First-principles data

We ran r²SCAN on SnRuCe in #12 and found that its worst-axis resistivity scaling figure of merit ρ0 × λ is 65.6 ×10⁻¹⁶ Ω m². We ran r²SCAN on PdRh3Ba2Sb4 in #115 and found that its reflectivity at 450 nm is 32 %, its reflectivity at 550 nm is 44 %, its reflectivity at 633 nm is 47 % and its reflectivity at 650 nm is 48 %. When P2Te2S9 in Cc is calculated with r2SCAN+rVV10 shifted to the HSE06 gap, the zero-frequency electronic refractive index is 2.97, the high-frequency dielectric constant ε∞ is 8.82, the real refractive index (589 nm) is 3.80, the double refraction at long wavelengths is 0.369, the refractive-index anisotropy at 589 nm is 0.679 and the direct optical absorption onset E_onset at 1 μm⁻¹ is 2.13 eV. We ran HSE06 on UOCl in #166 and found that its calculated min. direct gap is 0.34 eV. We ran r²SCAN on Rh2Ni2Zr3As4 in #6 and found that its compression modulus is 151 GPa. We ran r²SCAN on D03-type GaV3 and found that its band-gap shift per unit pressure is -9.5 meV/GPa, its calculated ∂Eg/∂(ln V) is 1.45 eV, its calculated aV (lowest direct gap) is 1.47 eV, its d ln M/d ln V is 1.37 and its hydrostatic bulk modulus is 152 GPa. When Rh3Ni3Co in #176 is calculated with r²SCAN, the formation enthalpy is 0.02 eV atom⁻¹. We ran r²SCAN on Pd3Pt2Sb2 in C2/m and found that its Drude plasma frequency is 4.83 eV, its RMS Fermi velocity is 6.27 ×10⁵ m/s, its electrical resistivity times electron MFP is 14.2 ×10⁻¹⁶ Ω m², its smallest principal plasma frequency is 3.84 eV, its maximum plasma frequency is 5.92 eV and its best-axis ρλ is 10.1 ×10⁻¹⁶ Ω m². We ran r2SCAN+rVV10 on CuPS4 in #15 and found that its average QTAIM atomic volume of Cu is 14.5 Å³, its average QTAIM atomic volume of P is 10.1 Å³ and its average QTAIM atomic volume of S is 29.9 Å³. We ran r2SCAN+U on Ca6MnO8 in Fm-3m and found that its mean Mn spin magnetic moment including the spin polarization it induces is 3 μ_B. When AuBaLiSe2 in #67 is calculated with r2SCAN+rVV10, the formation energy relative to the convex hull is 37 meV per atom, the cohesive energy Ec is 3.98 eV atom⁻¹, the ρ is 6.69 g/cc and the SOC-corrected formation energy is -1.357 eV atom⁻¹. When Bi4MnTe7 in C2/m is calculated with r2SCAN+rVV10, the d ln M/d ln V is 0.09 and the hydrostatic bulk modulus is 31.8 GPa.